Task: estimate the scalar-relativistic r²SCAN result for the isolated neutral Hf–Tl diatomic system (lowest electronic state found, classical scattering by the repulsive part of the potential, by centre-of-mass energy) (remark: not checked against measurements).
Answer: diffusion cross-section Q⁽¹⁾ at E = 100 eV 5.81 Å², diffusion cross-section Q⁽¹⁾ at E = 300 eV 3.78 Å², diffusion cross-section Q⁽¹⁾ at E = 1000 eV 2.24 Å² and diffusion cross-section Q⁽¹⁾ at E = 3000 eV 1.31 Å²